Simulation summary

According to r2SCAN, the (100) surface of Co21Ga2B6 (Fm-3m) has a surface energy of 2.38 J/m². At the r2SCAN level, the (112) MgIn2GeN4 surface (I-42m, #121) (remark: may be polar) shows a surface energy of 2.14 J/m². According to r2SCAN, the (11-1) RbKSiO3 surface (C2/m, #12) has a surface energy of 0.32 J/m². According to r2SCAN+U, the (10-11) surface of SrMn2F6 (P-31m) has a surface energy of 0.49 J/m². According to r2SCAN+rVV10, the (101) surface of Se2I2 (Aea2) has a surface energy of 0.21 J/m². According to r2SCAN, the (130) Sc3Ni3Ga surface (Cmcm, #63) (spin polarization neglected) has a surface energy of 1.51 J/m². At the r2SCAN level, the (10-14) Fe2Co3Ga surface (P-3m1, #164) shows a surface energy of 2.41 J/m². At the r2SCAN level, the (01-12) TiVO3 surface (R-3, #148) shows a surface energy of 1.39 J/m². According to r2SCAN, the (112) La2Ni4AlSi3 surface (P-4m2, #115) (spin polarization neglected) has a surface energy of 1.36 J/m². According to r2SCAN, the (11-21) surface of ScMoSi (P-62m) has a surface energy of 1.91 J/m². According to r2SCAN, the (100) surface plane of Sb2(SeO3)2(SeO4) (C2/c, #15) has a surface energy of 0.21 J/m². At the r2SCAN level, the (211) CoAl2 surface (Fd-3m, #227) (spin polarization neglected) shows a surface energy of 2.04 J/m². At the r2SCAN level, the (101) surface of SmRhGe3 (I4mm) shows a surface energy of 1.11 J/m². According to r2SCAN, the (100) surface of Ag2CdSiO4 (I-4) has a surface energy of 0.62 J/m². At the PBEsol level, the (001) surface of Y3Ni3Ga8 (Immm) (no spin) shows a surface energy of 1.33 J/m². According to r2SCAN, the (100) Be2SnGeP4 surface (I-4, #82) has a surface energy of 1.13 J/m². According to r2SCAN+rVV10, the (011) surface of PON9 (P21/c) has a surface energy of 0.14 J/m². At the r2SCAN level, the (111) TaMoB2 surface (Amm2, #38) shows a surface energy of 2.84 J/m². According to r2SCAN+rVV10, the (110) surface of Hg2InBi5 (Cm) has a surface energy of 0.42 J/m². According to r2SCAN, the (110) Ti2MnRh surface (Fm-3m, #225) (spin polarization neglected) has a surface energy of 2.70 J/m². According to r2SCAN, the (100) surface of Mn2Fe21B6 (Fm-3m) has a surface energy of 2.61 J/m². At the r2SCAN level, the (011) surface of Ag3Cu3P2S8 (P1) shows a surface energy of 0.23 J/m². At the r2SCAN level, the (011) ordered Ga0.25Al0.75N surface (Pm, #6) shows a surface energy of 2.28 J/m². At the r2SCAN level, the (110) Ca6VO8 surface (Fm-3m, #225) shows a surface energy of 1.51 J/m². At the r2SCAN level, the (111) CrMoO4 surface (Cmmm, #65) shows a surface energy of 1.42 J/m². According to r2SCAN, the (01-12) Sr2MgH6 surface (P-3m1, #164) has a surface energy of 0.56 J/m². At the r2SCAN level, the (001) KNb4O5F surface (P4/mmm, #123) shows a surface energy of 0.58 J/m². According to r2SCAN, the (2-10) CuMn2Ti3(PO4)6 surface (P1, #1) (remark: may be polar) has a surface energy of 0.67 J/m². At the r2SCAN+rVV10 level, the (231) Zr4Ir surface (I4/m, #87) shows a surface energy of 2.00 J/m². According to r2SCAN, the (100) surface of CaHfGeO5 (C2/c) has a surface energy of 0.92 J/m². According to r2SCAN, the (114) scheelite-type zirconium germanate surface has a surface energy of 1.32 J/m². At the r2SCAN level, the (210) TiMnFe4 surface (F-43m, #216) shows a surface energy of 2.40 J/m².